First-principles data

amorphous GeO2, one HF molecule, at one cell's bottleneck, in a ring of 9 Ge and 9 O atoms, centred 2.43 Å from the nearest atom of the undisturbed glass, closest contact H to O 1.75 Å by r2SCAN+rVV10 (remark: not checked against measurements; a learned potential made the glass) → activation energy for permeation, from the gas phase to the top of the easiest path through the glass -0.19 eV, diffusion barrier (highest point on the lowest-barrier path through the glass, relative to the lowest-energy site) 0.50 eV, ZPE correction to the activation energy of permeation 0.07 eV
α-cristobalite SiO₂ (101) with silanol number α_OH = 4.9 nm⁻² (single silanols), C atom (in C3H8O3V; bonded to 3 H and C; one of 2 alike) of the adsorbed product of the step O-VO(OiPr)2* + H2O → O-VO(OH)(OiPr)* + iPrOH (earlier: VO(OiPr)3 binds at O-H and loses OiPr as iPrOH), surface coverage 0.61 nm⁻² by PBEsol ΔSCF on r2SCAN+rVV10 geometries (remark: not checked against measurements; the product may have lower forms) → core-level C 1s binding-energy shift (relative to C bonded to 3 H and C in gaseous VO(OiPr)3) -0.25 eV
O loss from MoO₂(acac)2* to give MoO(acac)2*, with O left adsorbed, on Mo(110) already covered by 4.6 adsorbed H per nm², 1.75 nm² cell, acac: acetylacetonate by rev-vdW-DF2 (remark: this method missed its lab check on clean surfaces' barriers; an adsorbed state may be short-lived) → activation energy (E_a) relative to the adsorbed reactant state 0.25 eV
monoclinic As₂Te₃, strontium dopant on an arsenic site, at the 4i position with 6 Te nearest neighbours at 2.87 Å on average by HSE06 (remark: this charge state isn't settled) → minimum Sr–Te interatomic distance in charge state +1 3.23 Å, Sr displacement from the ideal lattice site, charge state +1 0.76 Å, minimum Sr–Te interatomic distance in charge state -1 3.16 Å, Sr displacement from the ideal lattice site, charge state -1 0.19 Å